Computed values

Compound; Symmetry; System; experiment; Theory; Electron work function [eV]
MoGe2; Pnma; (001) surface, ending in Ge over Ge and Mo; -; r2SCAN; 4.7
Hf₅CN₄; R3̄m; (0001) surface plane, top layer a half layer of Hf, then N, Hf, N and Hf; -; r2SCAN; 4.2
Pt₂NdB; P6₂22; (101̄1) surface plane, top layer Nd, then NdPt; -; r2SCAN; 2.5
AlGaFe; Pmmm; (001) surface plane, top layer FeGa, then Al; -; r2SCAN; 4.8
fcc nickel; -; (111) surface plane, top layer Ni, then Ni; work function 5.22 eV (fcc, single crystal, (111) face, thermionic emission); r2SCAN; 4.9
Sc8Te3; C2/m; (100) surface, ending in Sc over Sc and Sc; -; r2SCAN; 3.5
Sn₂CuAs₃; Cc; (111̄) surface plane, top layer a half layer of CuSn, then As; -; r2SCAN+rVV10; 4.8
Al₂Ni₃Mn; P3̄m1; (101̄0) surface plane, top layer NiAl, then MnNi; -; r2SCAN; 4.5
Ti₃AlN₂ MAX phase; -; (101̄1) surface plane, top layer Al (out of AlTiN), then Ti, TiN (out of AlTiN), Ti, N, AlN (out of AlTiN) and Ti; -; r2SCAN; 3.7
CrMn₂Se₆; C2/m; (201̄) surface plane, top layer 3 Se, then Mn₂Cr; -; r2SCAN+rVV10; 5.8
Bi₂SnZn; I4̄2d; (110) surface plane, top layer Bi, then ZnSn; -; r2SCAN+rVV10; 4.3
NiZr₄P; P4/mcc; (001) surface plane, top layer NiP, then 4 Zr; -; r2SCAN; 4.2